Calculated properties

We ran rev-vdW-DF2 on C-site Br in 211 MAX phase Nb2AlC (1 in 8) and found that its density of states within about 0.4 eV of the Fermi level is 0.403 states/eV per atom. When δ′-dititanium nitride is calculated with HISS, the density of states within about 0.4 eV of the Fermi level is 0.288 states/eV per atom. When a neutral Nb vacancy (site 2 of 2) in trigonal ordered NbW0.5Mo0.5Se4 in P3m1 (36-atom cell) is calculated with vdW-DF-cx, the density of states within about 0.4 eV of the Fermi level is 0.392 states/eV per atom. When NbW3S8 in R-3m is calculated with rev-vdW-DF2, the density of states within about 0.4 eV of the Fermi level is 0.390 states/eV per atom. We ran rev-vdW-DF2 on rhombohedral Mg3VRh4 in R-3m and found that its density of states within about 0.4 eV of the Fermi level is 0.490 states/eV per atom. We ran PBEsol on Cd substituting for Zn in Mg5Zn4 in I4/mmm (1 in 12) and found that its density of states within about 0.4 eV of the Fermi level is 0.354 states/eV per atom. When Cr-site Fe in tetragonal TiCr2Pt9 in P4/mmm (1 in 8) is calculated with BEEF-vdW, the density of states within about 0.4 eV of the Fermi level is 0.913 states/eV per atom, the spin polarisation near the Fermi level is 38.68 %, the net spin moment of the cell is 24.38 μB and the largest spin moment on one atom is 3.258 μB. When Ag substituting for Ti in TiNb3C2As2 in P3m1 (1 in 4) is calculated with HSE06, the density of states within about 0.4 eV of the Fermi level is 0.254 states/eV per atom. When monoclinic Nb3WSeTe7 in Cm is calculated with r²SCAN+rVV10, the density of states within about 0.4 eV of the Fermi level is 0.600 states/eV per atom. We ran BEEF-vdW on Ti-site Nb in cubic TiIrCo4 in F-43m (25% Nb) and found that its density of states within about 0.4 eV of the Fermi level is 1.252 states/eV per atom, its spin polarisation near the Fermi level is -55.47 %, its net spin moment of the cell is 23.62 μB and its largest spin moment on one atom is 1.498 μB. We ran HSE06+D3(BJ) on a neutral interstitial F atom in trigonal TaSn2Pt2Se10 in P-3m1 (45-atom cell) and found that its density of states within about 0.4 eV of the Fermi level is 0.079 states/eV per atom. When Ti-site vanadium in tetragonal TiW7 in P4/mmm (1 in 4) is calculated with GAM, the density of states within about 0.4 eV of the Fermi level is 0.405 states/eV per atom. When a neutral interstitial H atom in tetragonal Cu14ZnIn in P4/mmm (32-atom cell) is calculated with HSE06, the density of states within about 0.4 eV of the Fermi level is 0.210 states/eV per atom. We ran HSE06 on Sc2ZrCo3 in P4/mmm and found that its density of states within about 0.4 eV of the Fermi level is 0.381 states/eV per atom, its spin polarisation near the Fermi level is 15.95 % and its largest spin moment on one atom is 1.559 μB. We ran PBEsol on hexagonal CaZnGe in P63/mmc and found that its density of states within about 0.4 eV of the Fermi level is 0.227 states/eV per atom. We ran vdW-DF3-opt1 on Cd substituting for Mo in MoP in P3m1 (1 in 18) and found that its density of states within about 0.4 eV of the Fermi level is 0.392 states/eV per atom.